Relaxed structures from a DFT study of Ti(N(CH3)2)2(HCl)N adsorbed on N/Ti-terminated TiN(100)

They can include metastable forms and reference structures, such as a clean host or a free molecule. Learned potentials proposed many of the starting structures, and made any amorphous part.

A slab (C4ClH13N51Ti49), relaxed in rev-vdW-DF2 with the first 48 atoms held:
118
Lattice="10.7848 0 0 -4.148 9.9552 0 0 0 25" pbc="T T F"
N 0.01 0 6
Ti 2.084 0.415 6
N 4.158 0.83 6
Ti 6.232 1.244 6
N 8.306 1.659 6
Ti -0.405 2.074 6
N 1.669 2.489 6
Ti 3.743 2.904 6
N 5.817 3.318 6
Ti 7.891 3.733 6
N -0.82 4.148 6
Ti 1.254 4.563 6
N 3.328 4.978 6
Ti 5.402 5.392 6
N 7.476 5.807 6
Ti -1.234 6.222 6
N 0.84 6.637 6
Ti 2.914 7.052 6
N 4.988 7.466 6
Ti 7.062 7.881 6
N -1.649 8.296 6
Ti 0.425 8.711 6
N 2.499 9.126 6
Ti 4.573 9.54 6
Ti 0.01 0 8.115
N 2.084 0.415 8.115
Ti 4.158 0.83 8.115
N 6.232 1.244 8.115
Ti 8.306 1.659 8.115
N -0.405 2.074 8.115
Ti 1.669 2.489 8.115
N 3.743 2.904 8.115
Ti 5.817 3.318 8.115
N 7.891 3.733 8.115
Ti -0.82 4.148 8.115
N 1.254 4.563 8.115
Ti 3.328 4.978 8.115
N 5.402 5.392 8.115
Ti 7.476 5.807 8.115
N -1.234 6.222 8.115
Ti 0.84 6.637 8.115
N 2.914 7.052 8.115
Ti 4.988 7.466 8.115
N 7.062 7.881 8.115
Ti -1.649 8.296 8.115
N 0.425 8.711 8.115
Ti 2.499 9.126 8.115
N 4.573 9.54 8.115
N 0.012 0 10.239
Ti 2.109 0.45 10.226
Ti 6.194 1.24 10.22
N 8.307 1.657 10.235
Ti -0.371 2.086 10.21
N 5.808 3.317 10.246
Ti 7.888 3.737 10.211
N -0.813 4.15 10.238
Ti 1.286 4.535 10.226
Ti 5.379 5.39 10.223
N 7.475 5.808 10.233
Ti -1.228 6.217 10.212
N 0.841 6.637 10.244
Ti 2.919 7.028 10.233
N 4.987 7.467 10.237
Ti 7.061 7.876 10.215
N -1.648 8.302 10.241
Ti 0.424 8.745 10.232
N 2.496 9.121 10.238
Ti 4.562 9.534 10.21
N 4.155 0.836 10.254
N 1.669 2.488 10.273
Ti 3.718 2.897 10.331
N 3.327 4.973 10.255
Ti 8.313 1.647 12.213
Ti 5.899 3.338 12.232
Ti -0.839 4.161 12.224
Ti 7.485 5.822 12.221
Ti 0.825 6.651 12.228
Ti 5 7.477 12.23
Ti -1.66 8.282 12.227
Ti 2.516 9.118 12.229
Ti 6.635 9.936 12.223
N 2.065 0.38 12.324
N 6.251 1.248 12.348
N 1.228 4.589 12.324
Ti 4.187 0.777 12.384
N -0.443 2.064 12.352
N 7.896 3.735 12.39
Ti 3.333 5.041 12.383
N 5.423 5.4 12.352
N -1.233 6.225 12.382
N 2.916 7.067 12.385
N 7.064 7.882 12.385
N 0.43 8.697 12.383
N 4.574 9.542 12.382
Ti 1.568 2.468 12.517
N 3.752 2.908 12.473
N 1.791 2.511 14.41
Ti 3.482 2.852 14.456
N 4.239 0.875 14.653
N 3.42 4.966 14.656
H 6.259 1.493 14.904
H 1.318 5.056 14.852
H 5.522 5.174 14.907
H -1.814 9.938 14.852
H 2.16 6.644 15.041
H 4.622 6.712 14.978
H -0.424 8.798 15.044
H 1.873 9.683 14.976
C 5.565 0.71 15.244
C 4.579 5.63 15.247
C -0.797 9.824 15.25
C 2.212 5.553 15.25
H 5.515 0.73 16.353
H 2.208 5.435 16.352
H 4.541 5.593 16.356
H -0.847 9.935 16.352
Cl 3.547 2.862 17.26
H 4.763 3.123 17.625
